## monoclinic Cs<sub>3</sub>PrAc<sub>2</sub>Se<sub>6</sub> in C2/m
r2SCAN+rVV10 results
atomic volume: 37.0 Å³/atom

## tetragonal Ba<sub>2</sub>Ag<sub>3</sub>ZnAl<sub>4</sub> in P-4m2
r2SCAN results
unscreened plasma energy of the conduction electrons: 4.47 eV
smallest eigenvalue of the unscreened plasma frequency tensor: 3.74 eV
lowest plasmon excitation energy: 10.30 eV
LSPR quality factor −ε′/ε″ (λ = 633 nm): 0.66
solar-weighted absorptance of an optically thick sample: 34 %
VLT (10 nm film): 32 %

## tetragonal Ni<sub>4</sub>RhPt<sub>4</sub> in I4/mmm
r2SCAN results
DOS at E<sub>F</sub>: 0.94 per eV per atom

## triclinic C<sub>18</sub>H<sub>12</sub>O<sub>6</sub>Si in P-1
r2SCAN+rVV10 results
energy separation between the two highest valence bands: 0.01 eV

## rhombohedral SrNi<sub>2</sub>IrGa<sub>4</sub> in R-3m
r2SCAN results
volume-normalized absorption cross section of a small nanosphere in water (400–700 nm): 21 μm²/μm³
volume-normalized absorption cross section of a small nanosphere in water (700–1350 nm): 5.3 μm²/μm³

## triclinic (N<sub>2</sub>H<sub>5</sub>)<sub>2</sub>(C<sub>2</sub>N<sub>8</sub>) in P-1
r2SCAN+rVV10 shifted to the HSE06 gap results
n(589 nm) nearly ⊥ bc: 1.52
refractive index at 589 nm at 33° to the c axis: 1.79
refractive index at 589 nm in a direction 47° from the b axis: 1.86

## AgGaCl4 in I-4
r2SCAN+rVV10 results
mean energy of the filled chlorine 3p states measured from the valence band edge: -2.26 eV

## tetragonal Y<sub>3</sub>ScIn<sub>4</sub> in P4/mmm
r2SCAN results
DOS at E<sub>F</sub>: 0.51 per eV per atom

## Sr3CaSn4O12 in Pm
r2SCAN results
elastic constant C<sub>44</sub>: 96.3 GPa
elastic constant C<sub>55</sub>: 85.3 GPa
elastic constant C<sub>66</sub>: 86.4 GPa
elastic constant C<sub>15</sub>: 2.0 GPa
elastic constant C<sub>25</sub>: 2.1 GPa
elastic constant C<sub>35</sub>: 2.4 GPa

## Sc3TaNb2C6 in C2/m
r2SCAN results
atomic volume: 11.8 Å³/atom

## tetragonal CaGe<sub>2</sub>As<sub>2</sub> in P4<sub>2</sub>mc
r2SCAN results
DOS at E<sub>F</sub>: 0.018 per eV per atom

## tetragonal YNbRu<sub>2</sub> in P4/mmm
r2SCAN results
unscreened plasma energy of the conduction electrons: 3.72 eV
smallest eigenvalue of the unscreened plasma frequency tensor: 3.42 eV
lowest plasmon excitation energy: 11.34 eV
solar-weighted absorptance of an optically thick sample: 43 %
VLT (10 nm film): 14 %
width of the hyperbolic frequency range: 0.00 eV

## monoclinic NaLiThS<sub>3</sub> in P2<sub>1</sub>/m
r2SCAN shifted to the HSE06 gap results
n(589 nm) at 37° from the a axis: 2.26
refractive index at 589 nm at 38° to the c axis: 2.38
refractive index n<sub>b</sub> at 589 nm: 2.40

## triclinic C<sub>18</sub>H<sub>28</sub>N<sub>2</sub>Si<sub>2</sub> in P-1
HSE06 results
computed minimum direct band gap: 3.86 eV
computed electronic band gap E<sub>g</sub> with SOC included: 3.85 eV

## LiRhI4 in C2/m
r2SCAN + SOC results
spin splitting of the valence band: 0.00 meV
k-linear spin-splitting coefficient of the valence band: 0.00 eV Å
conduction-band spin splitting: 0.00 meV
spin-splitting parameter α of the conduction band: 0.00 eV Å

## Li4RhO4 in P-1
r2SCAN results
site-averaged Rh spin moment (incl. induced contributions): 1 μB

## monoclinic tribasic barium phosphate in P2<sub>1</sub>/c
r2SCAN results
elastic constant C<sub>44</sub>: 26.5 GPa
elastic constant C<sub>55</sub>: 16.2 GPa
elastic constant C<sub>66</sub>: 15.9 GPa
elastic constant C<sub>15</sub>: 2.7 GPa
elastic constant C<sub>25</sub>: 0.9 GPa
elastic constant C<sub>35</sub>: -2.7 GPa

## tetragonal MnIrO<sub>4</sub> in I4<sub>1</sub>md
r2SCAN+U results
volume-normalized absorption cross section of a small nanosphere in water (400–700 nm): 14 μm²/μm³
volume-normalized absorption cross section of a small nanosphere in water (700–1350 nm): 12 μm²/μm³

## Cu8Zn in I4/mmm
r2SCAN results
interband imaginary permittivity ε″ at 0.5 eV: 24
interband imaginary permittivity ε″ at 0.75 eV: 8.3
interband imaginary permittivity ε″ at 1 eV: 4.1
interband imaginary permittivity ε″ at 1.25 eV: 2.2
interband imaginary permittivity ε″ at 1.5 eV: 1.5
interband imaginary permittivity ε″ at 2 eV: 4.5

## rhombohedral Y2Pt6ZnB in R-3m
r2SCAN results
optical reflectivity R at 450 nm: 57 %
optical reflectivity R at 550 nm: 53 %
optical reflectivity R at 633 nm: 53 %
optical reflectivity R at 650 nm: 52 %

## triclinic C<sub>4</sub>H<sub>17</sub>N<sub>8</sub>O<sub>4</sub>PS<sub>2</sub> in P-1
r2SCAN+rVV10 results
electron effective mass m<sub>e</sub>* at 8° to [1−10]: 1.5 m_0
electron effective mass m<sub>e</sub>* at 6° to [110]: 18 m_0

## orthorhombic NaPbIn<sub>2</sub>Br<sub>5</sub> in Cmc2<sub>1</sub>
r2SCAN+rVV10 results
d<sub>NN</sub>(Na–Br): 2.77 Å
d<sub>NN</sub>(Pb–Br): 2.95 Å
d<sub>NN</sub>(In–Br): 3.07 Å

## orthorhombic Hf<sub>5</sub>TaFe<sub>6</sub> in Cmmm
r2SCAN results
average Bader volume per Hf atom: 13.8 Å^3
average Bader volume per Ta atom: 15.6 Å^3
average Bader volume per Fe atom: 16.4 Å^3

## tetragonal Y<sub>2</sub>MnCuC in P4/mmm
r2SCAN results
DOS at E<sub>F</sub>: 0.40 per eV per atom